DFT results

- AgTaS3 (Pnma), Ca substituting for Ag, 12.5% Ca: DFT (PBEsol) (remark: doubtful) net μ_spin per cell 0.284 μ_B, maximum atom-resolved spin moment 0.059 μ_B
- Mn3O4 (I41/amd), neutral O interstitial, 28-atom cell, O-rich: r2SCAN+rVV10 (remark: not the ground state; doubtful: it includes the strain energy of another functional's geometry) ΔE_f 0.20 eV
- rock-salt InN (Fm-3m), (001) surface, 9.4 Å film: MACE-MPA-0 (machine-learned potential) surface formation energy 0.74 J/m^2
- HfSiSe (P4/nmm), neutral Se vacancy, 24-atom cell: DFT (PBE) mean outward relaxation of the nearest neighbours around the defect 0.003 angstrom, max. displacement of host atoms 0.027 angstrom
- CsInO2 (P63/mmc), neutral In interstitial, 32-atom cell: DFT (PBEsol) max. displacement of host atoms 1.182 angstrom
- Al₂C₂TiV₃ (P3m1), (112̄0) face, 7.3 Å film: DFT (r2SCAN) E_vac − E_F 3.64 eV
- AsIn₃P₂ (P3̄m1): AM05 N(E) within ~0.4 eV of E_F 0.441 states/eV per atom
- Mo2CoNi (Pmmm), (110) surface, 6.5 Å film: DFT (PBE) N(E) within ~0.2 eV of E_F 1.350 states/eV per atom
- ordered InP₀.₈As₀.₂ (Imm2): DFT (PBE) a-axis length 4.238 angstrom, cell length b 21.18 angstrom, c-axis length 5.986 angstrom, crystal density 4.775 g/cm^3, mean nearest-neighbour (NN) spacing 2.583 angstrom, minimum distance between any two atoms 2.574 angstrom
- HfW2TiO8 (Cmmm): DFT (r2SCAN) N(E) within ~0.4 eV of E_F 0.377 states/eV per atom
- FeO (P42/mmc), (101) surface, 9.7 Å film: revPBE (remark: not the ground state) net magnetic moment μ 1.27 μB per atom
- NbO₈Ti₂W (Immm): SevenNet-l3i5 (machine-learned potential) (remark: without LO-TO splitting) highest optical phonon frequency at Γ 680 1/cm
- AgMg₁₄Sb (P6̄m2), neutral V_Mg defect (next to 10 Mg and 2 Sb), 32-atom cell: DFT (r2SCAN) mean outward relaxation of the nearest neighbours around the defect -0.044 angstrom, max. displacement of host atoms 0.127 angstrom
- anti-ThCr2Si2-type BiCe₂O₂ (I4/mmm): DFT (PBE) ΔH_f -2.60 eV/atom
- AsO₁₆Sb₃Ta₄ (P2): DFT (PBE) crystal density 7.006 g/cm^3, mean nearest-neighbour (NN) spacing 1.945 angstrom, a-axis length 5.604 angstrom, cell length b 5.030 angstrom, c-axis length 11.94 angstrom, β (conventional cell) 90.23 degrees
- C₃N₆Na₅ (Im3̄m), neutral V_Na defect (site 2 of 2), 28-atom cell, from the pure elements: DFT (PBE) ΔE_f 3.26 eV
- GaInO₃ (R3̄), (101̄1) face, 8.6 Å film: DFT (r2SCAN) (remark: doubtful: it includes the strain energy of another functional's geometry) surface formation energy 1.83 J/m^2
- ordered TiNb₀.₅Ta₀.₅Al₄ (Cm): DFT (PBEsol) N(E) within ~0.4 eV of E_F 0.438 states/eV per atom, mixing enthalpy with respect to Cm Ti₃TaAl₈ and Cm Nb₃TaAl₈ -2.143 meV per atom
- Sb2Te3 (R-3m), sheet, 2 layers: DFT (LDA) ionization potential (IP) 4.72 eV
- CaSi₂ (C2/m), Y_Ca defect, 1 in 12: DFT (r2SCAN) substitution energy E_sub -0.19 eV
- low kalsilite (AlKO₄Si), neutral Alᵢ defect, 42-atom cell: DFT (PBEsol) net μ_spin per cell 1 μ_B, maximum atom-resolved spin moment 0.258 μ_B
- ordered WS₁.₅Se₀.₅ (Cm), free-standing 2D crystal, 3 layers: PBE+D3(BJ) (remark: doubtful) ionization potential (IP) 5.51 eV
- C₆HfSi₃Ti₂ (P31m), neutral Hf_Ti defect, 36-atom cell: DFT (r2SCAN) mean outward relaxation of the nearest neighbours around the defect 0.090 angstrom, max. displacement of host atoms 0.094 angstrom
- V3CN2 (P-3m1), neutral V vacancy (next to 6 N), 24-atom cell, from the pure elements: DFT (PBE) ΔE_f 1.59 eV